DFT-r2SCAN run on TiSi2 (titanium disilicide) [#63], bound Br–vacancy pair, with the vacancy on the Ti site,, bromine with 8 Si in its first coordination shell finished: shortest Br-Si distance = 2.46 Å, distance of Br from the nearest ideal Ti site (a vacated one) = 0.79 Å